According to r²SCAN, Cu<sub>3</sub>InGa<sub>2</sub>S<sub>3</sub>Se<sub>3</sub> (#157) (remark: doubtful: it includes the strain energy of another functional's geometry) has an energy of mixing from CuInSSe and CuGaSSe in the P3m1 structure of -6.096 meV/atom.